Formula & Symmetry & Functional & Result \\
\hline
CsO3 & P21/c & r2SCAN meta-GGA & average QTAIM atomic volume of Cs 36.1 Å3; average QTAIM atomic volume of O 15.1 Å3 \\
TlZnMoF6 & Imma & r2SCAN+U & average QTAIM atomic volume of Tl 33.6 Å3; average QTAIM atomic volume of Zn 8.4 Å3; average QTAIM atomic volume of Mo 13.0 Å3; average QTAIM atomic volume of F 14.9 Å3 \\